Within r2SCAN, SrAu4Sb in F-43m is found to have a rigidity modulus of 20.0 GPa, a Young's modulus E of 56.0 GPa, a ν of 0.40, a D_calc of 12.7 g/cm^3, a bulk modulus of 95.2 GPa and an elastic anisotropy index Aᵁ of 0.01. Within r2SCAN, NbW4Ir5 in P4/mmm is found to have a rigidity modulus of 187 GPa, a Young's modulus E of 474 GPa, a ν of 0.27, a D_calc of 19.7 g/cm^3, a bulk modulus of 340 GPa and an elastic anisotropy index Aᵁ of 0.72.